Computed values

1. Ca5F2N4Ti in Amm2, #38: r²SCAN shifted to the HSE06 gap refractive index n along [100] at λ = 589 nm 2.25, refractive index for 589 nm light polarised parallel to the b-axis 2.24, n (E ∥ c, λ = 589 nm) 2.23